First-principles data

| Formula | Space group | Functional | Remark | net magnetic moment μ [Bohr magnetons per atom] |
|---|---|---|---|---|
| NiSeS | P213 | r²SCAN | - | 0.00 |
| orthorhombic Cs2CuO2 | Immm | r²SCAN+rVV10 | - | 0.00 |
| tetragonal ScMn4Be8 | I4/mmm | r²SCAN | - | 0.00 |
| rhombohedral Cs2GeIF5 | R32 | r²SCANh | - | 0.00 |
| monoclinic NaFe2TiO6 | C2 | r²SCAN | - | 0.90 |
| hexagonal TaBeB | P-62m | GGA-PBE | - | 0.00 |
| trigonal Eu2NBr | P-3m1 | r²SCAN | the magnetic order is undecided | 3.50 |
| orthorhombic HfBr2Cl | Amm2 | HSEsol | - | 0.00 |